We ran HSE06@PBE on ordered Si2.25Ge0.75N4 [P1, #1] (under biaxial strain of -0.5% in the (100) plane) and found that its theoretical minimum direct energy gap is 5.445 eV.